r²SCAN+rVV10 on rev-vdW-DF2 geometries run on pristine (111) facet of Cu, ordered monolayer of the phosphonic acid C18H39O3P (R-PO(OH)2 → RPO3H* + ½ H2, R = octadecyl), 5.21 molecules per nm², 2 per cell (remark: not checked against measurements) finished: monolayer formation energy per molecule from the uncoated substrate and the vapor (negative values favorable) = -3.12 eV, work function Φ of the uncoated substrate = 4.95 eV
rev-vdW-DF2 run on pristine (110) facet of Mo, ordered monolayer of the amine C8H19N (R-NH2 → RNH2*, R = octyl), 3.58 molecules per nm², 1 per cell (remark: not checked against measurements) finished: monolayer formation energy per molecule from the uncoated substrate and the vapor (negative values favorable) = -1.74 eV, grafting energy per unit area from the vapour onto the ungrafted surface (negative = favourable) = -6.2 eV/nm², work function Φ of the uncoated substrate = 4.86 eV
optB88-vdW on rev-vdW-DF2 geometries run on bare W(110), ordered monolayer of the thiol C7H8S (R-SH → RS* + ½ H2, R = benzyl), 4.72 molecules per nm², 2 per cell (remark: not checked against measurements) finished: monolayer formation energy per molecule from the uncoated substrate and the vapor (negative values favorable) = -2.88 eV
rev-vdW-DF2 run on pristine (001) facet of monoclinic-phase HfO2, ordered monolayer of the phosphonic acid C11H25O4P (R-PO(OH)2 → RPO3H* + H*, R = 11-hydroxyundecyl, H* on a surface anion), 2.53 molecules per nm², 2 per cell (remark: not checked against measurements; protons moved, so the layer isn't quite the equation's product; includes a rearrangement of the surface) finished: monolayer formation energy per molecule from the uncoated substrate and the vapor (negative values favorable) = -4.59 eV, grafting energy per unit area from the vapour onto the ungrafted surface (negative = favourable) = -11.6 eV/nm²